According to DFT-LDA, MnPS3 (C2/m) (+1.6% (001) biaxial strain, out-of-plane dimension fixed) has a magnetization M of 0.00 μB per atom.
According to r2SCAN meta-GGA, Ba4V3O10 (Fmm2) has a magnetization M of 0.18 μB per atom.
At the PW91 level, CsKRuF6 (F-43m) shows a magnetization M of 0.22 μB per atom.
At the DFT (PBE) level, Al2CoCu (P4/mmm) (lattice fixed to that of Ti2CoCu) shows a magnetization M of 0.13 μB per atom.
According to DFT-LDA, Pb3ZrRu2O9 (Cmmm) has a magnetization M of 0.20 μB per atom.
At the r2SCAN meta-GGA level, NaFeMo2O8 (C2/c) shows a magnetization M of 0.42 μB per atom.
At the revPBE level, LaSb2FeO6 (R3) shows a magnetization M of 0.50 μB per atom.
At the DFT (PBEsol) level, NbCrSe2 (P-6m2) (biaxial ε∥ = -2%, (10-10) plane) (remark: not the ground state) shows a magnetization M of 1.04 μB per atom.
According to r2SCAN meta-GGA, W3Co3Ge2Si (P-62m) has a magnetization M of 0.47 μB per atom.
At the DFT (PBEsol) level, FeCoB2 (Pmn2_1) (biaxial ε∥ = +3%, (001) plane) shows a magnetization M of 0.29 μB per atom.
At the SCAN level, PFeO3 (P4mm) (external pressure of 5 GPa) shows a magnetization M of 1.00 μB per atom.
At the SCAN level, Li2MnO2 (P-3m1) (+1.5% [0001] uniaxial strain, lateral dimensions fixed) shows a magnetization M of 1.00 μB per atom.
According to WC, LiGd2ZnIn2 (P-6m2) has a magnetization M of 2.57 μB per atom.
According to SCAN, MnPTe3 (C2/m) has a magnetization M of 0.80 μB per atom.
At the DFT (PBEsol) level, AuMn (Pm-3m) (remark: not the ground state) shows a magnetization M of 2.01 μB per atom.
At the PBE+D2 level, Co2FeAl (Cmcm) shows a magnetization M of 1.24 μB per atom. Experiment gives Co2FeAl (L2_1, Fm-3m) a saturation moment per atom of 1.23 μB.